β-Si3N4(0001) surface terminated with 6.0 OH nm⁻² and 6.0 NH nm⁻², reaction N-H* + RuCp2 → N-Ru(C5H5)* + CpH (RuCp2 = bis(cyclopentadienyl)ruthenium), surface cell area 1.50 nm², p = 10 Pa | transition-state theory on HSE06-D3(BJ)//r2SCAN+rVV10 (remark: r2SCAN+rVV10 missed its lab check on sticking probabilities; a higher saddle may lie on the way; a lower path may exist; a structure isn't fully relaxed; the slab has a lower form; with estimated vibrations) | log10 of the rate constant of the reaction from the adsorbed state in s⁻¹ (250 °C): -14.4
methylated amorphous SiO2 (a model of SiOCH), with 2.8 Si-CH3 and 1.4 OH per nm², reaction [C2H3O2]* + HfCl4 → Cl* + [C2H3O2]HfCl3 at a full inhibitor layer of acetic acid (bound by AcOH + OH* → C2H3O2* + H2O; 0.7 per nm²), 1.45 nm² cell, gas at 10 Pa | transition-state theory on HSE06-D3(BJ)//r2SCAN+rVV10 (remark: not checked against measurements; one patch of a glass that a learned potential made; the slab may have a lower form; with estimated vibrations) | log10 of the rate constant of the reaction from the adsorbed state in s⁻¹ (250 °C): -1.8
amorphous Al2O3 with 7.2 OH/nm², reaction AlMe3 → AlMe2* + Me* (AlMe3 = trimethylaluminium), surface cell area 1.11 nm², p = 10 Pa | transition-state theory on HSE06-D3(BJ)//r2SCAN+rVV10 (remark: r2SCAN+rVV10 missed its lab check on sticking probabilities; includes a surface proton's move; one patch of a glass that a learned potential made; other bonds change too; the slab has a lower form; with estimated vibrations) | log10 of the rate constant of the reaction from the adsorbed state in s⁻¹ (250 °C): 6.2
bare Ru(0001) surface, reaction BuPO3H2 → C4H10O3P* + H* (by C-H scission; BuPO3H2 = butylphosphonic acid), surface cell area 1.01 nm², p = 10 Pa | transition-state theory on rev-vdW-DF2//r2SCAN+rVV10 (remark: this method missed its lab check on sticking probabilities; crowded by its periodic images; with estimated vibrations) | log10 of the rate constant of the reaction from the adsorbed state in s⁻¹ (250 °C): 7.3
amorphous HfO2 with 6.7 OH per nm², reaction O-[C5H13O2Si]* + Hf(NMe2)4 → O-Hf(NMe2)3* + [C5H13O2Si]NMe2* (Hf(NMe2)4 = tetrakis(dimethylamido)hafnium) at a full inhibitor layer of trimethoxy(propyl)silane (bound by Si(nPr)(OMe)3 + H* → SiC5H13O2* + CH4O; 2.5 per nm²), 1.19 nm² cell, gas at 10 Pa | transition-state theory on rev-vdW-DF2//r2SCAN+rVV10 (remark: not checked against measurements; from a constrained structure, not a true saddle; one patch of a glass that a learned potential made; with estimated vibrations) | log10 of the rate constant of the reaction from the adsorbed state in s⁻¹ (250 °C): -27.3